Simulation summary

## Al3Bi2P3S3 (Pmm2, orthorhombic)
PET-OMat-S (machine-learned potential) results
lowest zone-center optical phonon frequency (negative if imaginary): -49.67 cm^-1

## GaNiO3 (P63/mmc, hexagonal)
SCAN+rVV10 results
magnetic moment: 0.20 Bohr magnetons per atom

## Ca2SO (Pmma, orthorhombic)
WC results
E_form: -2.49 eV/atom

## Nb6MnMg (Pm-3)
PET-OMat-S (machine-learned potential) results
polycrystalline longitudinal sound velocity: 5.263 km s⁻¹
isotropic aggregate VS: 2.115 km s⁻¹
Debye temperature from elastic constants: 274.5 K

## GeSiO4 (Fdd2), +1.5% uniaxial strain along [001]
DFT-r2SCAN results
mh* (harmonic average over directions): 2.245 m0
strain energy: 0.720 meV per atom
uniaxial normal stress (compression negative): 1.119 GPa

## Sn2SiGe2 (R3m), +2.4% biaxial strain in the (0001) plane, other dimensions held
TM results
DOS within ~0.2 eV of EF: 0.080 states/eV per atom

## NiPd4Co3 (Pmm2, orthorhombic)
EAM (force field) results
isotropic shear modulus μ (Hill approximation): 47.53 GPa
E_VRH: 130.6 GPa
νH: 0.374
polycrystalline longitudinal sound velocity: 4.754 km s⁻¹
isotropic aggregate VS: 2.135 km s⁻¹
Debye temperature from elastic constants: 303.7 K

## Ti4C2PSe (P-6m2, hexagonal)
MACE-MPA-0 (machine-learned potential) results
remark: without LO-TO splitting
highest optical phonon frequency at Γ: 498 cm^-1

## Ti4O5 (I4/m)
DFT-r2SCAN results
average volume per atom: 10.0 A^3/atom

## AuAg3Sb4Te4 (P-1, triclinic), P-1 ordering, 33% unlike pairs
PET-OMat-S (machine-learned potential) results
total-energy difference E − E(ordered Cm): 0.676 meV per atom

## Fe3Al2Ge (R-3m, rhombohedral)
DFT-r2SCAN results
remark: not the ground state; doubtful: it includes the strain energy of another functional's geometry
E_form: -0.10 eV/atom

## GaScO3 (Cmcm)
DFT-r2SCAN results
electron effective mass m*: 1.24 m0